Calculated properties

(001)-oriented Ba$_{2}$CuO$_{3}$ surface in Immm, orthorhombic, top layer BaO, then CuO; DFT-r2SCAN; moment within spheres of topmost atoms (Cu): 0.41 μB
MoMn2B4 in Immm, (011) surface, ending in half a plane of Mo over Mn; DFT-r2SCAN; moment within spheres of topmost atoms (Mn): 3.38 μB
(001)-oriented LaCr$_{2}$Si$_{2}$C surface in P4/mmm, tetragonal, top layer a half-occupied layer of La, then Si; DFT-r2SCAN; moment within spheres of topmost atoms (Cr): 1.62 μB
(10-1)-oriented Ca$_{2}$AlMoO$_{6}$ surface in P2$_{1}$/c, monoclinic, top layer 2 O, then O; r2SCAN+U; moment within spheres of topmost atoms (Mo): 0.44 μB
NiNb3Se6 in P6322, (10-10) surface, ending in half a plane of Nb2Se4 over NiNb2Se4; DFT-r2SCAN; moment within spheres of topmost atoms (Ni): 0.05 μB
Ni2RhS4 in Imma, (101) surface, ending in half a plane of Ni over Ni and 3 S; DFT-r2SCAN; moment within spheres of topmost atoms (Ni): 0.82 μB